Calculated properties

Sc3NiC4(112) in Immm by RPBE (remark: on (112), nearest to C and Ni) => dissociative adsorption barrier of gas-phase N2 (RPBE) 1.25 eV
W2MoReC4(10-10) in P3m1 by RPBE (remark: on the W2MoRe side of (10−10), nearest to W) => dissociative adsorption barrier of gas-phase N2 (RPBE) 0.26 eV, DFT-RPBE N2 dissociation barrier relative to the adsorbed molecule 1.06 eV, RPBE transition-state energy for N2 dissociation 0.26 eV, final-state energy E_FS for N2 dissociation (adjacent fragments, RPBE) -1.07 eV